Relaxed structures from a DFT study of Al on Si's site at the Si core of the Frank partial of vacancy type in SiC (P63mc)

They can include metastable forms and reference structures, such as a clean host or a free molecule. Learned potentials proposed many of the starting structures, and made any amorphous part.

The defect in the perfect supercell (AlC384Si383, charge +1), relaxed in r2SCAN:
768
Lattice="15.992 -20.1532 0 15.992 20.1532 0 0 0 12.3107" pbc="T T T"
Si 17.768 -17.631 0.003
C 17.77 -15.735 0
C 10.661 -13.228 0
C 15.992 -13.225 0
C 21.323 -13.226 0
Si 14.215 -12.596 0
Si 19.546 -12.595 0
C 8.885 -10.704 0.001
C 14.215 -10.701 0.001
C 19.546 -10.701 0
Si 10.661 -10.079 0.001
Si 15.992 -10.078 0.001
Si 21.323 -10.078 0.001
C 10.661 -8.19 0.001
C 15.992 -8.189 0
C 21.323 -8.19 -0.001
Si 7.108 -7.561 0.002
Si 12.438 -7.559 0.001
Si 17.769 -7.558 0.001
Si 23.1 -7.559 0
C 7.111 -5.667 0
C 12.438 -5.665 0.001
C 17.768 -5.664 0
Si 5.331 -5.041 0.001
Si 10.661 -5.04 0
Si 15.991 -5.04 -0.001
C 10.663 -3.152 0.001
C 15.992 -3.152 0
C 21.322 -3.152 -0.001
Si 3.556 -2.525 0.009
Si 8.885 -2.52 0.001
Si 14.215 -2.52 0
Si 19.546 -2.521 -0.001
C 3.554 -0.626 0.004
C 8.885 -0.626 0.002
C 14.215 -0.626 0.001
C 19.546 -0.626 0
C 24.877 -0.627 -0.001
Si 0.007 0.011 0.013
Si 5.328 -0.002 0.005
Si 10.661 -0.002 0.002
Si 15.992 -0.002 0.001
Si 21.323 -0.002 0
Si 26.656 -0.002 -0.001
C 5.332 1.888 0.002
C 10.661 1.886 0.001
C 15.992 1.886 0
C 21.323 1.886 -0.001
C 26.654 1.886 -0.001
Si 7.108 2.518 0.002
Si 12.438 2.517 0.001
Si 17.769 2.517 0.001
Si 23.1 2.517 0
Si 28.432 2.518 0
C 7.108 4.413 0.001
C 12.438 4.411 0
C 17.769 4.411 0
C 23.1 4.411 -0.001
C 28.431 4.413 -0.001
Si 5.331 5.039 0
Si 10.661 5.036 0
Si 15.992 5.035 0
Si 21.323 5.035 -0.001
Si 26.654 5.036 -0.001
C 10.661 6.924 0
C 15.992 6.923 0
C 21.323 6.923 0
Si 8.884 7.556 0
Si 14.215 7.555 0
Si 19.546 7.554 0
Si 24.876 7.555 0
C 8.884 9.45 0
C 14.215 9.448 0
C 19.546 9.448 0.001
Si 10.662 10.074 0
Si 15.993 10.074 0.001
Si 21.323 10.072 0.001
C 10.661 11.962 -0.001
C 15.992 11.96 -0.001
C 21.325 11.958 -0.001
Si 12.439 12.594 0
Si 17.769 12.598 0.002
C 17.769 14.487 0.002
Si 15.106 -17.631 1.54
C 15.103 -15.735 1.539
Si 13.327 -15.115 1.538
Si 18.658 -15.114 1.539
C 13.326 -13.226 1.539
C 18.658 -13.225 1.539
Si 11.549 -12.597 1.538
Si 16.88 -12.595 1.539
C 11.549 -10.702 1.54
C 16.88 -10.701 1.539
C 22.211 -10.702 1.539
Si 7.996 -10.08 1.54
Si 13.326 -10.078 1.54
Si 18.658 -10.078 1.54
C 7.997 -8.192 1.54
C 13.326 -8.19 1.539
C 18.657 -8.189 1.539
C 23.988 -8.19 1.538
Si 9.773 -7.56 1.54
Si 15.104 -7.559 1.54
Si 20.434 -7.559 1.539
Si 25.765 -7.559 1.538
C 9.774 -5.666 1.54
C 15.103 -5.664 1.539
C 20.434 -5.664 1.538
C 25.765 -5.665 1.536
Si 7.996 -5.041 1.539
Si 13.326 -5.04 1.539
Si 18.657 -5.04 1.538
Si 23.988 -5.04 1.536
C 2.753 -3.184 1.544
C 8 -3.153 1.541
C 13.327 -3.152 1.54
C 18.657 -3.152 1.538
C 23.987 -3.152 1.537
C 29.32 -3.152 1.537
Si 6.22 -2.521 1.541
Si 11.55 -2.52 1.54
Si 16.88 -2.521 1.538
Si 22.211 -2.521 1.537
Si 27.546 -2.521 1.534
C 6.22 -0.627 1.541
C 11.55 -0.626 1.54
C 16.88 -0.626 1.539
C 22.211 -0.627 1.538
C 27.543 -0.627 1.537
C 0.888 -0.539 1.539
Si 2.655 0.01 1.544
Si 7.995 -0.002 1.542
Si 13.327 -0.002 1.54
Si 18.657 -0.002 1.539
Si 23.989 -0.002 1.538
Si 29.325 -0.005 1.538
C 2.675 1.902 1.54
C 7.996 1.886 1.54
C 13.326 1.886 1.54
C 18.657 1.886 1.539
C 23.988 1.886 1.538
C 29.32 1.887 1.538
Si 4.445 2.525 1.541
Si 9.773 2.518 1.54
Si 15.104 2.517 1.54
Si 20.434 2.517 1.539
Si 25.766 2.517 1.538
C 4.446 4.419 1.54
C 9.773 4.412 1.539
C 15.103 4.411 1.539
C 20.434 4.411 1.539
C 25.765 4.412 1.538
Si 7.996 5.037 1.539
Si 13.326 5.035 1.538
Si 18.657 5.035 1.538
Si 23.988 5.035 1.538
C 7.996 6.925 1.539
C 13.326 6.923 1.539
C 18.657 6.923 1.539
C 23.988 6.924 1.539
Si 6.219 7.557 1.539
Si 11.55 7.555 1.538
Si 16.88 7.555 1.538
Si 22.211 7.554 1.539
C 11.55 9.449 1.539
C 16.881 9.448 1.539
C 22.212 9.448 1.54
Si 7.996 10.075 1.539
Si 13.328 10.074 1.539
Si 18.658 10.074 1.54
C 13.327 11.961 1.538
C 18.659 11.96 1.54
Si 15.105 12.597 1.539
Si 20.439 12.588 1.542
C 15.104 14.487 1.538
C 20.447 14.472 1.54
Si 13.332 15.115 1.535
Si 18.668 15.119 1.538
Al 16.879 17.64 1.533
C 15.987 -18.25 3.086
Si 17.769 -17.63 3.079
C 17.77 -15.735 3.079
Si 15.992 -15.114 3.078
C 10.661 -13.228 3.078
C 15.992 -13.225 3.078
C 21.323 -13.226 3.079
Si 14.215 -12.596 3.077
Si 19.546 -12.595 3.078
C 8.885 -10.704 3.079
C 14.215 -10.701 3.078
C 19.546 -10.701 3.078
Si 10.661 -10.079 3.079
Si 15.992 -10.078 3.079
Si 21.323 -10.078 3.078
C 10.661 -8.191 3.079
C 15.992 -8.189 3.078
C 21.323 -8.19 3.077
Si 7.109 -7.561 3.08
Si 12.438 -7.559 3.079
Si 17.769 -7.558 3.078
Si 23.1 -7.559 3.077
C 7.112 -5.667 3.08
C 12.439 -5.665 3.078
C 17.768 -5.664 3.077
C 23.099 -5.665 3.076
Si 5.332 -5.041 3.077
Si 10.661 -5.04 3.078
Si 15.991 -5.04 3.077
Si 21.322 -5.04 3.076
Si 26.655 -5.04 3.074
C 5.349 -3.154 3.089
C 10.663 -3.152 3.079
C 15.992 -3.152 3.078
C 21.322 -3.152 3.076
C 26.652 -3.152 3.075
Si 3.561 -2.527 3.069
Si 8.885 -2.521 3.08
Si 14.215 -2.52 3.078
Si 19.545 -2.521 3.077
Si 24.876 -2.521 3.074
C 3.555 -0.627 3.078
C 8.885 -0.626 3.08
C 14.215 -0.626 3.079
C 19.546 -0.627 3.078
C 24.877 -0.627 3.076
C 30.209 -0.626 3.078
Si 0.009 0.011 3.07
Si 5.328 -0.002 3.081
Si 10.661 -0.002 3.08
Si 15.992 -0.002 3.079
Si 21.323 -0.002 3.078
Si 26.656 -0.002 3.077
C 5.332 1.888 3.079
C 10.661 1.886 3.079
C 15.992 1.886 3.078
C 21.323 1.886 3.077
C 26.654 1.886 3.076
Si 7.108 2.518 3.08
Si 12.438 2.517 3.079
Si 17.769 2.517 3.078
Si 23.1 2.517 3.077
Si 28.432 2.518 3.077
C 7.109 4.413 3.079
C 12.438 4.411 3.078
C 17.769 4.411 3.078
C 23.1 4.411 3.077
C 28.431 4.413 3.078
Si 5.331 5.039 3.078
Si 10.661 5.036 3.077
Si 15.992 5.035 3.077
Si 21.323 5.035 3.077
Si 26.654 5.036 3.077
C 10.661 6.924 3.078
C 15.992 6.923 3.078
C 21.323 6.923 3.078
Si 8.884 7.556 3.077
Si 14.215 7.555 3.077
Si 19.546 7.554 3.078
Si 24.876 7.555 3.078
C 8.884 9.45 3.078
C 14.215 9.448 3.078
C 19.546 9.448 3.079
Si 10.662 10.074 3.078
Si 15.993 10.074 3.078
Si 21.323 10.071 3.08
C 10.661 11.962 3.077
C 15.992 11.96 3.078
C 21.325 11.957 3.081
Si 12.439 12.594 3.077
Si 17.77 12.596 3.079
C 12.438 14.487 3.076
C 17.77 14.486 3.079
Si 15.988 15.119 3.084
Si 14.221 17.628 3.081
C 15.952 16.969 3.154
Si 15.103 -17.628 4.62
C 15.102 -15.734 4.62
Si 13.326 -15.114 4.616
Si 18.657 -15.115 4.617
C 13.326 -13.226 4.617
C 18.658 -13.226 4.617
Si 11.549 -12.596 4.616
Si 16.881 -12.595 4.617
C 11.549 -10.702 4.617
C 16.881 -10.701 4.617
C 22.211 -10.702 4.617
Si 7.996 -10.08 4.618
Si 13.327 -10.078 4.618
Si 18.658 -10.078 4.617
C 7.997 -8.192 4.618
C 13.326 -8.19 4.617
C 18.657 -8.189 4.616
C 23.988 -8.191 4.616
Si 9.774 -7.56 4.618
Si 15.104 -7.558 4.617
Si 20.434 -7.559 4.617
Si 25.765 -7.56 4.616
C 9.775 -5.665 4.618
C 15.103 -5.664 4.617
C 20.434 -5.664 4.615
C 25.764 -5.665 4.614
Si 7.997 -5.04 4.618
Si 13.326 -5.04 4.617
Si 18.657 -5.04 4.615
Si 23.988 -5.04 4.614
C 2.668 -3.152 4.619
C 8.003 -3.153 4.622
C 13.327 -3.152 4.618
C 18.657 -3.152 4.616
C 23.987 -3.152 4.614
C 29.306 -3.154 4.623
Si 6.225 -2.52 4.621
Si 11.55 -2.52 4.618
Si 16.88 -2.521 4.616
Si 22.21 -2.521 4.614
Si 27.537 -2.52 4.615
C 0.887 -0.626 4.617
C 6.22 -0.626 4.62
C 11.55 -0.626 4.618
C 16.88 -0.627 4.617
C 22.211 -0.627 4.616
C 27.542 -0.626 4.615
Si 2.665 -0.005 4.617
Si 7.996 -0.001 4.62
Si 13.327 -0.002 4.618
Si 18.657 -0.002 4.617
Si 23.989 -0.002 4.616
Si 29.323 -0.002 4.615
C 2.665 1.886 4.617
C 7.996 1.886 4.618
C 13.326 1.886 4.617
C 18.657 1.886 4.616
C 23.988 1.886 4.615
C 29.319 1.888 4.617
Si 4.442 2.518 4.618
Si 9.773 2.518 4.618
Si 15.104 2.517 4.617
Si 20.434 2.517 4.617
Si 25.766 2.518 4.616
C 4.443 4.413 4.617
C 9.773 4.412 4.617
C 15.103 4.411 4.617
C 20.434 4.411 4.616
C 25.765 4.412 4.616
Si 7.996 5.037 4.617
Si 13.326 5.035 4.616
Si 18.657 5.035 4.616
Si 23.988 5.035 4.615
C 7.996 6.925 4.617
C 13.326 6.923 4.617
C 18.657 6.922 4.617
C 23.988 6.924 4.617
Si 6.219 7.557 4.617
Si 11.549 7.554 4.616
Si 16.881 7.554 4.616
Si 22.211 7.554 4.617
C 11.549 9.448 4.616
C 16.881 9.447 4.617
C 22.212 9.448 4.618
Si 7.996 10.074 4.617
Si 13.327 10.072 4.617
Si 18.658 10.073 4.618
C 13.325 11.957 4.616
C 18.658 11.96 4.617
Si 15.103 12.588 4.621
Si 20.435 12.593 4.619
C 15.098 14.472 4.625
C 20.436 14.486 4.618
Si 13.327 15.112 4.614
Si 18.656 15.115 4.613
Si 16.87 17.627 4.615
C 15.991 -18.265 6.156
Si 17.769 -17.635 6.156
C 17.769 -15.739 6.156
Si 15.992 -15.114 6.156
C 10.661 -13.228 6.156
C 15.993 -13.225 6.156
C 21.323 -13.228 6.156
Si 14.215 -12.596 6.155
Si 19.546 -12.596 6.155
C 8.885 -10.704 6.156
C 14.215 -10.701 6.156
C 19.546 -10.701 6.156
Si 10.661 -10.079 6.157
Si 15.992 -10.078 6.156
Si 21.323 -10.078 6.156
C 10.662 -8.191 6.156
C 15.992 -8.189 6.156
C 21.322 -8.19 6.155
Si 7.108 -7.56 6.157
Si 12.438 -7.559 6.157
Si 17.769 -7.558 6.156
Si 23.099 -7.559 6.155
C 7.109 -5.665 6.157
C 12.439 -5.665 6.156
C 17.768 -5.664 6.155
C 23.098 -5.665 6.153
Si 5.33 -5.04 6.156
Si 10.661 -5.04 6.156
Si 15.992 -5.04 6.155
Si 21.322 -5.04 6.153
Si 26.652 -5.041 6.152
C 5.333 -3.152 6.159
C 10.664 -3.152 6.158
C 15.992 -3.152 6.156
C 21.321 -3.152 6.154
C 26.648 -3.153 6.155
Si 3.552 -2.521 6.154
Si 8.887 -2.52 6.158
Si 14.215 -2.52 6.155
Si 19.545 -2.521 6.154
Si 24.873 -2.52 6.153
C 3.554 -0.626 6.158
C 8.885 -0.626 6.158
C 14.215 -0.626 6.156
C 19.546 -0.627 6.155
C 24.876 -0.626 6.154
C 30.207 -0.627 6.155
Si 0.003 -0.002 6.155
Si 5.33 -0.002 6.159
Si 10.662 -0.002 6.158
Si 15.992 -0.002 6.156
Si 21.323 -0.002 6.155
Si 26.655 -0.001 6.155
C 5.33 1.887 6.157
C 10.661 1.886 6.156
C 15.992 1.886 6.156
C 21.323 1.886 6.155
C 26.653 1.886 6.154
Si 7.107 2.518 6.157
Si 12.438 2.517 6.157
Si 17.769 2.517 6.156
Si 23.1 2.517 6.155
Si 28.431 2.519 6.155
C 7.108 4.412 6.156
C 12.438 4.411 6.156
C 17.769 4.41 6.155
C 23.099 4.411 6.155
C 28.43 4.413 6.155
Si 5.33 5.037 6.155
Si 10.661 5.036 6.155
Si 15.992 5.035 6.155
Si 21.323 5.035 6.155
Si 26.653 5.036 6.154
C 10.661 6.923 6.156
C 15.992 6.922 6.156
C 21.323 6.923 6.156
Si 8.884 7.556 6.155
Si 14.215 7.554 6.155
Si 19.546 7.554 6.155
Si 24.876 7.555 6.155
C 8.884 9.45 6.155
C 14.215 9.447 6.155
C 19.546 9.448 6.156
Si 10.662 10.073 6.156
Si 15.994 10.071 6.157
Si 21.323 10.073 6.157
C 10.66 11.961 6.154
C 15.993 11.956 6.157
C 21.323 11.961 6.157
Si 12.438 12.592 6.155
Si 17.77 12.593 6.157
C 12.435 14.485 6.154
C 17.769 14.486 6.156
Si 15.991 15.112 6.154
C 15.992 16.999 6.169
Si 14.215 17.631 6.153
Si 15.104 -17.634 7.695
C 15.103 -15.739 7.694
Si 13.327 -15.116 7.693
Si 18.657 -15.116 7.694
C 13.327 -13.227 7.694
C 18.658 -13.227 7.695
Si 11.55 -12.597 7.694
Si 16.881 -12.595 7.694
C 11.55 -10.703 7.695
C 16.881 -10.701 7.695
C 22.211 -10.702 7.694
Si 7.996 -10.08 7.696
Si 13.327 -10.078 7.695
Si 18.658 -10.078 7.695
C 7.996 -8.191 7.695
C 13.327 -8.19 7.695
C 18.657 -8.189 7.694
C 23.987 -8.191 7.693
Si 9.773 -7.559 7.696
Si 15.104 -7.558 7.695
Si 20.434 -7.558 7.694
Si 25.764 -7.56 7.694
C 9.773 -5.665 7.695
C 15.103 -5.664 7.694
C 20.434 -5.664 7.693
C 25.762 -5.666 7.692
Si 7.995 -5.04 7.695
Si 13.326 -5.04 7.694
Si 18.657 -5.04 7.693
Si 23.986 -5.04 7.691
C 2.667 -3.152 7.697
C 7.997 -3.152 7.697
C 13.328 -3.152 7.695
C 18.657 -3.152 7.694
C 23.984 -3.152 7.692
C 29.314 -3.154 7.692
Si 6.218 -2.52 7.696
Si 11.551 -2.52 7.695
Si 16.88 -2.52 7.694
Si 22.209 -2.521 7.692
Si 27.539 -2.521 7.691
C 0.889 -0.625 7.695
C 6.219 -0.626 7.697
C 11.55 -0.626 7.696
C 16.88 -0.626 7.695
C 22.211 -0.626 7.693
C 27.542 -0.627 7.693
Si 2.665 -0.002 7.697
Si 7.996 -0.001 7.697
Si 13.327 -0.002 7.696
Si 18.657 -0.002 7.695
Si 23.988 -0.002 7.694
Si 29.321 -0.002 7.694
C 2.665 1.887 7.695
C 7.996 1.886 7.696
C 13.327 1.886 7.695
C 18.657 1.885 7.694
C 23.988 1.886 7.693
C 29.319 1.887 7.693
Si 4.442 2.518 7.696
Si 9.773 2.518 7.696
Si 15.104 2.517 7.695
Si 20.434 2.517 7.694
Si 25.765 2.518 7.694
C 4.442 4.413 7.695
C 9.773 4.412 7.695
C 15.103 4.411 7.694
C 20.434 4.411 7.694
C 25.764 4.412 7.693
Si 7.995 5.036 7.694
Si 13.326 5.035 7.694
Si 18.657 5.035 7.694
Si 23.988 5.036 7.693
C 7.996 6.924 7.695
C 13.326 6.923 7.694
C 18.658 6.922 7.695
C 23.988 6.924 7.694
Si 6.219 7.556 7.694
Si 11.55 7.555 7.694
Si 16.881 7.553 7.694
Si 22.211 7.555 7.694
C 11.55 9.449 7.694
C 16.882 9.446 7.695
C 22.212 9.449 7.695
Si 7.996 10.074 7.695
Si 13.327 10.072 7.695
Si 18.658 10.073 7.696
C 13.326 11.959 7.693
C 18.658 11.961 7.695
Si 15.104 12.591 7.695
Si 20.434 12.594 7.696
C 15.102 14.484 7.694
C 20.435 14.488 7.695
Si 13.326 15.111 7.691
Si 18.656 15.113 7.695
Si 16.879 17.633 7.694
C 15.991 -18.265 9.232
Si 17.769 -17.635 9.236
C 17.769 -15.739 9.234
Si 15.992 -15.114 9.232
C 10.661 -13.228 9.233
C 15.993 -13.225 9.233
C 21.323 -13.228 9.233
Si 14.215 -12.596 9.233
Si 19.546 -12.596 9.233
C 8.885 -10.704 9.234
C 14.215 -10.701 9.234
C 19.546 -10.701 9.233
Si 10.661 -10.079 9.234
Si 15.992 -10.078 9.234
Si 21.323 -10.078 9.233
C 10.661 -8.19 9.234
C 15.992 -8.189 9.233
C 21.322 -8.19 9.232
Si 7.108 -7.56 9.235
Si 12.438 -7.559 9.234
Si 17.769 -7.558 9.233
Si 23.099 -7.559 9.233
C 7.108 -5.665 9.234
C 12.438 -5.664 9.233
C 17.768 -5.664 9.233
C 23.099 -5.665 9.231
Si 5.329 -5.04 9.234
Si 10.661 -5.04 9.233
Si 15.992 -5.04 9.232
Si 21.322 -5.04 9.231
Si 26.652 -5.041 9.229
C 5.332 -3.152 9.235
C 10.663 -3.152 9.234
C 15.992 -3.152 9.233
C 21.322 -3.152 9.232
C 26.646 -3.153 9.228
Si 3.551 -2.521 9.237
Si 8.886 -2.52 9.233
Si 14.216 -2.52 9.233
Si 19.545 -2.52 9.232
Si 24.873 -2.521 9.229
C 3.553 -0.626 9.235
C 8.885 -0.626 9.235
C 14.215 -0.626 9.234
C 19.546 -0.626 9.233
C 24.876 -0.626 9.232
C 30.207 -0.627 9.231
Si 0.001 -0.002 9.238
Si 5.33 -0.002 9.237
Si 10.662 -0.002 9.236
Si 15.992 -0.002 9.234
Si 21.323 -0.002 9.233
Si 26.654 -0.002 9.233
C 5.33 1.887 9.235
C 10.661 1.886 9.234
C 15.992 1.886 9.233
C 21.323 1.886 9.232
C 26.653 1.887 9.231
Si 7.107 2.518 9.235
Si 12.438 2.517 9.234
Si 17.769 2.517 9.234
Si 23.1 2.517 9.233
Si 28.43 2.518 9.233
C 7.107 4.412 9.234
C 12.438 4.411 9.233
C 17.769 4.411 9.233
C 23.099 4.411 9.232
C 28.43 4.413 9.232
Si 5.33 5.037 9.233
Si 10.661 5.036 9.233
Si 15.992 5.035 9.233
Si 21.323 5.035 9.232
Si 26.653 5.036 9.232
C 10.661 6.923 9.233
C 15.992 6.922 9.233
C 21.323 6.923 9.233
Si 8.884 7.556 9.233
Si 14.215 7.554 9.233
Si 19.546 7.555 9.233
Si 24.876 7.555 9.233
C 8.884 9.45 9.233
C 14.215 9.447 9.233
C 19.546 9.448 9.234
Si 10.661 10.073 9.233
Si 15.993 10.071 9.233
Si 21.323 10.073 9.235
C 10.66 11.961 9.232
C 15.993 11.957 9.232
C 21.323 11.961 9.234
Si 12.438 12.592 9.233
Si 17.769 12.594 9.235
C 12.434 14.485 9.229
C 17.769 14.487 9.234
Si 15.99 15.112 9.232
C 15.991 17 9.222
Si 14.214 17.631 9.229
Si 15.103 -17.628 10.771
C 15.102 -15.734 10.769
Si 13.326 -15.114 10.77
Si 18.657 -15.115 10.772
C 13.326 -13.226 10.772
C 18.658 -13.226 10.772
Si 11.549 -12.596 10.771
Si 16.881 -12.595 10.771
C 11.55 -10.702 10.773
C 16.881 -10.701 10.772
C 22.211 -10.702 10.772
Si 7.996 -10.08 10.773
Si 13.327 -10.078 10.773
Si 18.658 -10.078 10.773
C 7.997 -8.192 10.772
C 13.326 -8.19 10.772
C 18.657 -8.189 10.772
C 23.988 -8.19 10.771
Si 9.773 -7.559 10.773
Si 15.104 -7.558 10.773
Si 20.434 -7.559 10.772
Si 25.765 -7.56 10.771
C 9.774 -5.665 10.772
C 15.103 -5.664 10.772
C 20.434 -5.664 10.771
C 25.764 -5.665 10.77
Si 7.996 -5.04 10.772
Si 13.326 -5.04 10.772
Si 18.657 -5.04 10.771
Si 23.988 -5.04 10.769
C 2.665 -3.152 10.775
C 8.001 -3.153 10.772
C 13.327 -3.152 10.773
C 18.657 -3.152 10.772
C 23.986 -3.152 10.77
C 29.302 -3.153 10.761
Si 6.222 -2.52 10.771
Si 11.55 -2.52 10.772
Si 16.88 -2.52 10.772
Si 22.21 -2.521 10.77
Si 27.537 -2.521 10.765
C 0.886 -0.627 10.773
C 6.22 -0.626 10.774
C 11.55 -0.626 10.774
C 16.881 -0.626 10.772
C 22.211 -0.626 10.771
C 27.541 -0.626 10.77
Si 2.663 -0.005 10.779
Si 7.996 -0.001 10.775
Si 13.327 -0.002 10.774
Si 18.657 -0.002 10.773
Si 23.989 -0.002 10.772
Si 29.322 -0.002 10.774
C 2.665 1.887 10.774
C 7.996 1.886 10.773
C 13.326 1.886 10.773
C 18.657 1.886 10.772
C 23.988 1.886 10.771
C 29.318 1.888 10.77
Si 4.441 2.518 10.775
Si 9.773 2.518 10.773
Si 15.104 2.517 10.773
Si 20.434 2.517 10.772
Si 25.766 2.518 10.772
C 4.442 4.413 10.773
C 9.773 4.412 10.772
C 15.103 4.411 10.772
C 20.434 4.411 10.772
C 25.765 4.412 10.771
Si 7.996 5.037 10.772
Si 13.326 5.035 10.771
Si 18.657 5.035 10.771
Si 23.988 5.035 10.771
C 7.996 6.925 10.772
C 13.326 6.923 10.772
C 18.657 6.923 10.772
C 23.988 6.924 10.772
Si 6.219 7.557 10.771
Si 11.549 7.555 10.771
Si 16.88 7.554 10.772
Si 22.211 7.554 10.771
C 11.549 9.448 10.772
C 16.881 9.448 10.772
C 22.212 9.448 10.772
Si 7.996 10.074 10.772
Si 13.326 10.072 10.772
Si 18.658 10.074 10.774
C 13.324 11.957 10.771
C 18.658 11.961 10.773
Si 15.102 12.589 10.77
Si 20.434 12.594 10.774
C 15.098 14.472 10.763
C 20.435 14.487 10.773
Si 13.327 15.112 10.766
Si 18.655 15.115 10.775
Si 16.866 17.626 10.772
C 15.951 16.971 12.242
C 15.987 -18.25 12.302
Si 15.992 -15.114 12.309
C 23.099 -5.665 12.309
Si 21.322 -5.04 12.309
Si 26.655 -5.04 12.307
C 5.346 -3.154 12.307
C 26.651 -3.152 12.308
Si 24.876 -2.521 12.308
C 30.209 -0.627 12.308
C 12.438 14.487 12.308
Si 15.986 15.122 12.298
Si 14.221 17.625 12.294
